cubic Ba3O12SrTc2Ti2 (space group Pn-3m) by DFT-r2SCAN => volumetric mass density 6.40 g/cm³, energy relative to the most stable decomposition products 7 meV per atom, cohesion energy 6.11 eV atom⁻¹
Cu2Sc2O5 (space group I41/amd) by r²SCAN+U => volumetric mass density 4.64 g/cm³
tetragonal Mn2MoO5 (space group I41/amd) by r²SCAN+U => volumetric mass density 4.18 g/cm³, energy relative to the most stable decomposition products 111 meV per atom
orthorhombic O8Ti5 (space group Cmcm) by r²SCAN+U => volumetric mass density 3.90 g/cm³, energy relative to the most stable decomposition products 2 meV per atom
monoclinic Cd2FeO6Os (space group P21/c) by r²SCAN+U => volumetric mass density 8.37 g/cm³, energy relative to the most stable decomposition products 27 meV per atom
orthorhombic F11HK4OSi2 (space group P212121) by DFT-r2SCAN => volumetric mass density 2.77 g/cm³, energy relative to the most stable decomposition products 11 meV per atom, cohesion energy 4.63 eV atom⁻¹
monoclinic PtS6SbV (space group C2/m) by r²SCAN+rVV10 => volumetric mass density 4.97 g/cm³, energy relative to the most stable decomposition products 99 meV per atom, cohesion energy 4.09 eV atom⁻¹, electronic density of states at the Fermi level N(E_F) 0.30 per eV per atom
rhombohedral O12RhW3Y (space group R-3) by DFT-r2SCAN => volumetric mass density 4.69 g/cm³, energy relative to the most stable decomposition products 48 meV per atom, cohesion energy 6.31 eV atom⁻¹
Ti5Co2NiC5 (space group P4/mmm) by DFT-r2SCAN => volumetric mass density 5.76 g/cm³, cohesion energy 6.49 eV atom⁻¹, electronic density of states at the Fermi level N(E_F) 0.378 per eV per atom
Ca2Ni2O5 (space group Pbam) by DFT-r2SCAN => volumetric mass density 4.66 g/cm³, energy relative to the most stable decomposition products 78 meV per atom, cohesion energy 5.06 eV atom⁻¹, electronic density of states at the Fermi level N(E_F) 0.13 per eV per atom
rhombohedral Mg4O5V (space group R-3m) by DFT-r2SCAN => volumetric mass density 4.04 g/cm³, energy relative to the most stable decomposition products 7 meV per atom, cohesion energy 5.40 eV atom⁻¹
CoSb2Te5 (space group P3) by r²SCAN+rVV10 => volumetric mass density 6.54 g/cm³, energy relative to the most stable decomposition products 29 meV per atom, cohesion energy 3.01 eV atom⁻¹, electronic density of states at the Fermi level N(E_F) 0.24 per eV per atom
tetragonal As2Mn2Ni (space group P-4m2) by DFT-r2SCAN => volumetric mass density 6.68 g/cm³, energy relative to the most stable decomposition products 22 meV per atom, cohesion energy 3.78 eV atom⁻¹, electronic density of states at the Fermi level N(E_F) 0.35 per eV per atom
monoclinic Hf2In2P2Se12 (space group C2/m) by r²SCAN+rVV10 => volumetric mass density 5.67 g/cm³, cohesion energy 3.94 eV atom⁻¹
rhombohedral BiLiPo2 (space group R-3m) by r²SCAN+rVV10 => volumetric mass density 8.42 g/cm³, energy relative to the most stable decomposition products 29 meV per atom, cohesion energy 2.70 eV atom⁻¹
monoclinic As6Ge3S (space group C2/m) by r²SCAN+rVV10 => volumetric mass density 4.65 g/cm³, energy relative to the most stable decomposition products 16 meV per atom, cohesion energy 3.46 eV atom⁻¹
tetragonal As2CaCuFe (space group I-4m2) by DFT-r2SCAN => volumetric mass density 5.54 g/cm³, cohesion energy 3.86 eV atom⁻¹, electronic density of states at the Fermi level N(E_F) 0.12 per eV per atom
cubic B2S3 (space group I213) by DFT-r2SCAN => volumetric mass density 0.59 g/cm³, energy relative to the most stable decomposition products 24 meV per atom, cohesion energy 4.72 eV atom⁻¹; vs measured: B2S3 (monoclinic, P21/c): density 1.95 g/cm³ (directly measured density); B2S3 (phase not stated): cohesive energy 4.4 eV per atom (heats of formation)
MgTiNb2 (space group P63/mmc) by DFT-r2SCAN => volumetric mass density 5.75 g/cm³, energy relative to the most stable decomposition products 240 meV per atom, cohesion energy 4.57 eV atom⁻¹, electronic density of states at the Fermi level N(E_F) 1.09 per eV per atom
rhombohedral MnO3Tc (space group R3c) by DFT-r2SCAN => volumetric mass density 6.09 g/cm³, energy relative to the most stable decomposition products 35 meV per atom, cohesion energy 5.37 eV atom⁻¹
triclinic GaLaMg2O5 (space group P1) by DFT-r2SCAN => volumetric mass density 5.63 g/cm³, cohesion energy 5.62 eV atom⁻¹
triclinic CuO6Pt2Sc (space group P-1) by DFT-r2SCAN => volumetric mass density 8.76 g/cm³, energy relative to the most stable decomposition products 71 meV per atom, cohesion energy 5.05 eV atom⁻¹, electronic density of states at the Fermi level N(E_F) 0.15 per eV per atom
orthorhombic Mo2N5Th (space group Pmmn) by DFT-r2SCAN => volumetric mass density 7.34 g/cm³, cohesion energy 6.07 eV atom⁻¹, electronic density of states at the Fermi level N(E_F) 0.142 per eV per atom
SnGeC (space group P-3m1) by DFT-r2SCAN => volumetric mass density 6.24 g/cm³, energy relative to the most stable decomposition products 454 meV per atom, cohesion energy 4.46 eV atom⁻¹, electronic density of states at the Fermi level N(E_F) 0.18 per eV per atom